formula & symmetry & system & theory & remark & result \\
\hline
Zr7Ni6 & R-3m & - & hybrid DFT (HSE06) & - & mean atomic volume 16.5 Å³ per atom \\
In4AlP4Sb & Imm2 & -1.5% biaxial strain in the (001) plane & hybrid DFT (HSE06) & - & photon energy at which the absorption coefficient reaches 10 μm⁻¹ 2.608 eV; spectral reflectance at 589 nm 30.21 %; n(589 nm) 3.421; n(193 nm) 1.464; k (193 nm) 2.671 \\
Ru$_{3}$Ni & Pmm2 & +0.75% isotropic strain within the (001) plane & rev-vdW-DF2 & - & density of electronic states g(E) within roughly 0.2 eV on either side of the Fermi level 1.040 states/eV per atom; Fermi velocity averaged over the Fermi surface 3.520 10⁵ m/s; elastic strain energy 2.461 meV atom⁻¹; average in-plane normal stress (+ tensile, − compressive) 4.139 GPa \\
PbZrO$_{3}$ & P2$_{1}$/m & +1.2% uniaxial deformation along [010] & hybrid DFT (HSE06) & - & calculated minimum vertical band gap 4.241 eV; elastic strain energy 0.771 meV atom⁻¹; uniaxial tensile stress (negative in compression) 1.645 GPa \\
wolframite-type GaTaO4 & P2/c & - & vdW-DF-cx & doubtful: it includes the strain energy of another functional's geometry & ΔH$_{f}$ -2.59 eV atom⁻¹ \\
Ti2Pt6B & Fm-3m & - & WC & - & magnetization M 0.25 μB/atom \\
InSbF$_{6}$ & C2/m & - & hybrid DFT (HSE06) & - & a-axis lattice constant 10.28 Å; b lattice parameter 6.048 Å; cell length c 5.930 Å; calculated density 3.864 g/cc; ⟨d$_{NN}$⟩ 2.101 Å; cell angle beta (conventional cell) 125.2 degrees \\
CdHg$_{4}$SeTe$_{4}$ & Imm2 & - & r²SCANh & doubtful: the k-mesh, or the interpolation on it, may be too coarse & calculated minimum vertical band gap 0.154 eV \\
NbV$_{4}$Co$_{5}$ & P4/mmm & - & PET-OMat-S (machine-learned potential) & - & ΔH$_{f}$ -0.10 eV atom⁻¹ \\
CdAl$_{2}$SiO$_{6}$ & R3 & - & MACE-MPA-0 (machine-learned potential) & - & lowest Γ-point phonon frequency excluding acoustic modes (imaginary reported as negative) 94.29 cm-1 \\
Hg2STe & I-42d & - & DFT (LDA) & - & mean atomic volume 28.9 Å³ per atom \\
CH$_{3}$N$_{3}$O$_{2}$Se & P$\bar{1}$ & P = 4 GPa & r²SCAN+D3(BJ) & - & mean atomic volume 10.0 Å³ per atom \\